Al-site Zn near the a-Al₂O₃/a-In₃GaZn₂O₈ interface, 1.3 Å from interface 1 in a-Al₂O₃, coordinated by 4 O by HSE06 (remark: one site in one model; a metastable level; includes a wider rearrangement of the stack; involves a charge at which the stack's own anions bond to each other; this method missed its lab check) => (+1/0) charge transition level above the a-In₃GaZn₂O₈ VBM 1.38 eV, CTL (+1/0) depth below the a-In₃GaZn₂O₈ CBM 0.88 eV, (+1/0) charge transition level above the a-Al₂O₃ VBM 1.27 eV, CTL (+1/0) depth below the a-Al₂O₃ CBM 4.17 eV
Hf-site Zn near the a-HfO₂/a-In₃GaZn₂O₈ interface, 1.7 Å from interface 2 in a-HfO₂, coordinated by 6 O by TASK (remark: one site in one model; a metastable level in HSE06; involves a charge at which the stack's own anions bond to each other; not converged with the cell's size; the same calculation in HSE06 missed its lab check) => (+2/+1) charge transition level above the a-In₃GaZn₂O₈ VBM 0.50 eV